First-principles data

DFT-r2SCAN gives Nb$_2$ON$_2$F [I4/mmm] a transparency bandwidth above the lowest plasmon energy of 0.00 eV, a hyperbolic window width ΔE of 0.39 eV, a C* of 15, a L* value of 51, a CIELAB a* of -9 and a CIELAB b* of -12.

DFT-HSE06 gives Li2CdSi [P63/mmc] a calculated band gap of 0.00 eV.

DFT-r2SCAN gives Zr3B2N2 [R3m] a volume per atom of 11.4 Å3/atom.

isotropic Eliashberg theory in r2SCAN gives Ti3NbN4 [R3m] a T$_c$ (isotropic Migdal–Eliashberg) of 3.6 K.

G0W0 from r2SCAN predicts that HfB$_2$O$_5$ [P1] (start: r²SCAN) has a smallest direct energy gap from single-shot GW with r²SCAN orbitals and eigenvalues of 7.41 eV and a difference between the direct and fundamental band gaps (G0W0 from r2SCAN) of 0.03 eV.

the Bethe-Salpeter equation for an X-ray absorption spectrum (on r2SCAN's bands) predicts that Rb$_3$LiBr$_4$ [R-3c] (element: Li) has a BSE-calculated cross-section σ at the first peak of the lithium K-edge NEXAFS spectrum of 7.50 Mb.

DFT-r2SCAN gives Ti$_3$Mo$_4$C$_7$ [P3m1] a volume per atom of 10.3 Å3/atom.

r2SCAN+rVV10 predicts that Hg$_2$SnS$_2$Br$_2$ [P2$_1$/c] has a calculated Kane energy at the minimum direct band gap of 0.03 eV.

r2SCAN+rVV10 predicts that BeGa$_2$GeP$_4$ [I-42m] has a bulk elastic modulus of 91 GPa.

DFT-r2SCAN gives Cs$_2$Cl [R-3m] (spin-orbit: if heavy) a line resistivity at 8 nm linewidth and 300 K (square cross-section, r2SCAN with any spin-orbit coupling correction) of 37.8 μΩ cm.

r2SCAN+U gives InMoO$_4$ [Cmmm] a calculated direct gap E$_g$^dir of 1.72 eV and a calculated E$_g$ (with SOC) of 1.58 eV.

DFT-r2SCAN predicts that Tl$_2$CuCdScTe$_4$ [R3m] has a net magnetic moment μ of 0.00 μB/atom.